AuSrTeF (P4/nmm) by PBEsol -> hole mass (harmonic mean over directions) 0.321 m_e
NbNaCs2OF5 (I4mm), [110] axis strained uniaxially by -0.5% by r2SCAN -> density of states within about 0.2 eV of the Fermi level 0.547 states/eV per atom, energy relative to the unstrained cell 0.091 meV/atom, uniaxial stress, positive in tension -0.237 GPa
TlCrIO6 (C2), spins parallel by HSE06 (remark: doubtful) -> calculated band gap 1.36 eV
Ti5Co4Al (P4/mmm), -3% biaxial strain in the (110) plane by EAM (force field) (remark: doubtful: it relaxed to a cell whose proportions differ from the given one's by over 8%) -> volume 14.4 Å³ per atom